DFT results

Ba1 Li1 Si1 (space group No. 194)
functional: r²SCAN
density: 3.278 g/cm³
mean distance to the nearest neighbour: 2.990 Å
lattice constant a: 4.696 Å
lattice constant c: 9.145 Å
mean distance from the Li site to its 3 nearest neighbours: 2.711 Å

Co1 Mn1 (space group No. 221), under biaxial strain of +1.2% in the (110) plane
functional: GGA-PBEsol
net moment: 2.00 μB/atom

CaAu5Zn (space group I-4m2)
functional: GGA-PBEsol
remark: without LO-TO splitting
top optical phonon: 195 cm-1

scrutinyite (plumbic oxide), shear strain of +2.4% between the [001] and [100] directions
functional: GGA-PBEsol
lowest optical phonon at the zone centre (negative if imaginary): 77.47 cm⁻¹

BaSrAu4 (space group Immm)
functional: HSE06
energy of formation: -0.70 eV/atom

K2NiF4-type calcium orthosilicate (space group No. 139)
functional: WC
remark: without LO-TO splitting
top optical phonon: 756 cm-1

ScTaN2O (space group Pmc21)
functional: r²SCAN
volume: 12.1 Å³/atom

Ga1 Pd1 (space group No. 62)
functional: GGA-PBEsol
remark: without LO-TO splitting
top optical phonon: 222 cm-1

F6 Na1 Rb2 Rh1 (space group No. 225)
functional: TASK
calculated smallest direct gap: 2.788 eV

Ag2CdSiS4 (space group I-42m)
functional: PET-OMat-S (machine-learned potential)
bulk modulus: 57 GPa

L21 MnPd2In, at 5 GPa
functional: GGA-PBEsol
lowest optical phonon at the zone centre (negative if imaginary): 131.9 cm⁻¹

Al1 N1 Ti2 (space group No. 194)
functional: r2SCAN+SOC
density of states within about 0.2 eV of the Fermi level: 0.447 states/eV per atom

P2 Y1 (space group No. 191)
functional: r2SCAN-L
volume: 18.7 Å³/atom

Hf1 O8 Si2 Sn1 (space group No. 119)
functional: GGA-PBEsol
elastic constant C13: 147.3 GPa
elastic constant C33: 458.8 GPa
elastic constant C44: 97.33 GPa
Poisson's ratio (Hill average): 0.300
longitudinal speed of sound in a polycrystal: 7.457 km/s
transverse speed of sound in a polycrystal: 3.982 km/s

ordered Bi2S0.5Se1.5Te (space group No. 160)
functional: rVV10
hole mass (harmonic mean over directions): 0.234 m_e

Ga4PAs2Sb (space group I-4)
functional: r²SCAN
volume: 23.5 Å³/atom

rock-salt ZnO (space group Fm-3m), +1.5% biaxial strain in the (110) plane, other dimensions held
functional: TASK
calculated smallest direct gap: 3.579 eV
experimental value: unstrained ZnO (wurtzite, P63mc): band gap = 3.37 eV (bulk)

BaSrPtSi (space group R3m)
functional: r²SCAN
density: 5.331 g/cm³
mean distance to the nearest neighbour: 2.880 Å
lattice constant a: 4.321 Å
mean distance from the Si site to its 3 nearest neighbours: 2.495 Å

MoNb4CN4 (space group P3m1)
functional: HSE06
remark: doubtful: it includes the strain energy of another functional's geometry
energy of formation: -0.91 eV/atom

HfSc2Mn3Ge3 (space group Amm2)
functional: HSE12s
calculated band gap: 0.00 eV

Ag1 Au2 Cu2 (space group No. 15), under biaxial strain of -0.75% in the (001) plane
functional: HSE03
calculated band gap: 0.00 eV

Ni2 Si2 Yb1 (space group No. 139), under biaxial strain of +0.75% in the (100) plane
functional: GGA-PBEsol
calculated band gap: 0.00 eV

N1 Nb1 Zr1 (space group No. 129)
functional: PBEsol+DMFT
largest lasting moment of a d shell in the paramagnet: 0.057 μB
largest instantaneous moment of a d shell: 1.629 μB

α-BaZrP2O8
functional: HSE06
highest zone-centre vibration of the computed cell: 1213 cm⁻¹